Simulation summary

DFT (r2SCAN) run on Ti5VGa2 in P-4m2 finished: avg. Bader vol. (Ti) = 13.3 Å³, avg. Bader vol. (V) = 15.9 Å³, avg. Bader vol. (Ga) = 22.3 Å³
DFT (r2SCAN) run on La6Ir2PtN in P21/c finished: La–N nearest-neighbor distance = 2.53 angstrom, La–Ir nearest-neighbor distance = 2.81 angstrom, La–Pt nearest-neighbor distance = 2.86 angstrom
DFT (r2SCAN) run on Sc4MgPd2Zn in R-3m finished: avg. Bader vol. (Sc) = 12.3 Å³, avg. Bader vol. (Mg) = 8.9 Å³, avg. Bader vol. (Pd) = 35.2 Å³, avg. Bader vol. (Zn) = 23.6 Å³
r2SCAN+rVV10 run on Fr2Ag2TiSe4 in C222 finished: energy above the hull (EAH) = 0.0 meV atom⁻¹, density = 6.12 g/cm³, formation energy per atom including spin-orbit coupling = -1.079 eV per atom
DFT (r2SCAN) run on HfAlSi in Cmcm finished: mean net atomic charge of Hf from Bader analysis = 1.18 e, mean net atomic charge of Al from Bader analysis = -0.11 e, mean net atomic charge of Si from Bader analysis = -1.07 e
hybrid DFT (HSE06) run on CdMn2TiO6 in R3 finished: calculated minimum vertical gap between the valence and conduction bands = 2.08 eV
DFT (r2SCAN) run on BaMg4In8 in I4/mmm finished: elastic stiffness constant C11 = 65.1 GPa, elastic stiffness constant C12 = 33.0 GPa, elastic stiffness constant C13 = 29.3 GPa, elastic stiffness constant C33 = 57.9 GPa, elastic stiffness constant C44 = 16.2 GPa, elastic stiffness constant C66 = 16.7 GPa
r2SCAN+rVV10 run on EuPo in Fm-3m finished: bulk modulus B_0 = 34 GPa
DFT (r2SCAN) run on TlAuNpS3 in Cmcm finished: Au–S nearest-neighbor distance = 2.33 angstrom, Np–S nearest-neighbor distance = 2.69 angstrom, Tl–S nearest-neighbor distance = 3.16 angstrom
r2SCAN+rVV10 run on C12H16Cl2N4O5 in P-1 finished: energy separation ΔE to the next valence band = 0.01 eV
r2SCAN+rVV10 shifted to the HSE06 gap run on Rb3Nd2HoTe6 in C2/m finished: refractive index extrapolated to infinite wavelength = 2.48, clamped-ion dielectric permittivity ε(∞) = 6.14, RI at 589 nm = 2.79, long-wavelength birefringence = 0.166, refractive-index anisotropy at 589 nm = 0.309, threshold energy for direct absorption of 1 per micrometer = 2.72 eV
DFT (r2SCAN) run on FeAuSb4 in P2/m (remark: metallic, and in good metals electrons carry most of the heat) finished: B/G = 1.95, P-wave velocity V_P = 3.85 km/s, transverse elastic wave velocity v_t = 2.12 km/s, Debye sound velocity v_D = 2.36 km/s, Debye temperature (Θ_D) = 245 K, κ_ph,min = 0.54 W/m-K
r2SCAN+rVV10 run on AsP in C2/m finished: shear elastic modulus = 35.3 GPa, elastic modulus (E) = 84.7 GPa, ν = 0.20, density = 4.58 g/cm³, B = 30.7 GPa, A^U = 6.1
r2SCAN+rVV10 run on (O2)Bi2F6 in Cmce finished: V_zz(Bi) = -40.2 ×10²¹ V/m², electric field gradient asymmetry η at the bismuth nucleus = 0.22, magnitude of e²qQ/h at the Bi site = 411 MHz, max. NQR freq. (Bi) = 68.2 MHz, V_zz(O) = 14.1 ×10²¹ V/m², electric field gradient asymmetry η at the oxygen nucleus = 0.09
r2SCAN+rVV10 run on Na8As2Te in Immm finished: shortest Na–Na distance = 2.94 angstrom, Na–As nearest-neighbor distance = 2.97 angstrom, Na–Te nearest-neighbor distance = 3.15 angstrom
DFT (r2SCAN) run on BiScO3 in P21/c finished: Sc–O nearest-neighbor distance = 2.05 angstrom, Bi–O nearest-neighbor distance = 2.14 angstrom